amorphous InGaZnO4, Zn atom (bonded to 4 O; to 5 O without the defect; 2.10 Å from the defect) at an O vacancy (charge 0; the missing O was bonded to 1 In and 3 Zn; nearest metals In at 1.5 Å, Zn at 2.0 Å, Zn at 2.1 Å, Zn at 2.2 Å and Ga at 3.9 Å)
functional: r2SCAN meta-GGA
remark: such values missed their lab check; a learned potential made the glass
⁶⁷Zn quadrupole coupling constant (C_Q): -15.7 MHz
quadrupolar asymmetry parameter η_Q: 0.46